Calculated properties

hydroxylated α-Al<sub>2</sub>O<sub>3</sub>(0001) substrate with 5.1 × 10¹⁴ terminal and 5.1 × 10¹⁴ bridging OH groups per cm², C atom (bonded to 2 C and N) of intact adsorbed aniline, coverage 0.73 × 10¹⁴ cm⁻² by HSE06 ΔSCF on r2SCAN+rVV10 geometries (remark: at best metastable, as a reacted form is lower; a bond of the surface opens) => C 1s core ionization energy (relative to the vacuum level of the surface with no adsorbate, calibrated using one experimental peak) 292.35 eV
trimethylsilylated α-cristobalite SiO<sub>2</sub>(101) (2.4 OSiMe3/nm², 2.4 OH/nm²), C atom (in a molecule with no bond to the surface; bonded to 3 H and C; one of 4 alike) of intact adsorbed Zr(NEtMe)4, coverage 0.61 × 10¹⁴ cm⁻² by PBEsol ΔSCF on r2SCAN+rVV10 geometries (remark: its lab check passed, but had no case like this; one of several forms of this termination) => C 1s core ionization energy (relative to the vacuum level of the surface with no adsorbate, calibrated using one experimental peak) 289.45 eV
pristine monoclinic HfO<sub>2</sub>(-111), C atom (bonded to 3 H and C; one of 3 alike) of intact adsorbed dicobalt hexacarbonyl tert-butylacetylene, coverage 0.76 × 10¹⁴ cm⁻² by HSE06 ΔSCF on r2SCAN+rVV10 geometries (remark: its lab check passed, but had no case like this; at best metastable, as a reacted form is lower) => C 1s core ionization energy (relative to the vacuum level of the surface with no adsorbate, calibrated using one experimental peak) 289.46 eV
bare wurtzite ZnO(10-10), C atom (in C6H18N3Sn; bonded to 3 H and N; one of 6 alike) of the adsorbed product of the step Sn(NMe2)4 → Sn(NMe2)3* + NMe2*, coverage 0.75 per nm² by PBEsol ΔSCF on r2SCAN+rVV10 geometries (remark: its lab check passed, but had no case like this; the product may have lower forms) => C 1s core ionization energy (relative to the vacuum level of the surface with no adsorbate, calibrated using one experimental peak) 291.25 eV
bare Co(0001), C atom (bonded to H, 2 C and Pt) of intact adsorbed Pt(MeCp)Me3, coverage 1.19 per nm² by RPBE ΔSCF on r2SCAN+rVV10 geometries (remark: its lab check passed, but had no case like this; at best metastable, as a reacted form is lower) => C 1s binding energy (referenced to the Fermi level, calibrated to one measured line) 284.78 eV
bare Rh(111) surface, C atom (bonded to H, 2 C and Co, and to Rh of the surface) of intact adsorbed CoCp2, coverage 1.01 × 10¹⁴ cm⁻² by PBEsol ΔSCF on r2SCAN+rVV10 geometries (remark: its lab check passed, but had no case like this; partly dissociated, with a bond stretched by over 18%; includes a rearrangement of the slab) => C 1s binding energy (referenced to the Fermi level, calibrated to one measured line) 284.48 eV
hydroxylated monoclinic ZrO2(-111), with 4.5 bridging OH per nm², C atom (bonded to 3 H and S) of intact adsorbed MeSH, coverage 0.75 per nm² by r2SCAN ΔSCF on r2SCAN+rVV10 geometries (remark: its lab check passed, but had no case like this; at best metastable, as a reacted form is lower) => C 1s core ionization energy (relative to the vacuum level of the surface with no adsorbate, calibrated using one experimental peak) 290.54 eV
clean Si<sub>0.5</sub>Ge<sub>0.5</sub>(100)-p(2×2) with buckled dimers, C atom (bonded to 3 C) of intact adsorbed Ru(EtCp)2, coverage 0.82 × 10¹⁴ cm⁻² by HSE06 ΔSCF on r2SCAN+rVV10 geometries (remark: its lab check passed, but had no case like this; one random arrangement of the alloy; partly dissociated, with a bond stretched by over 18%; less sure, as electrons probably drifted into a level that the hole pulls down) => C 1s core ionization energy (relative to the vacuum level of the surface with no adsorbate, calibrated using one experimental peak) 289.24 eV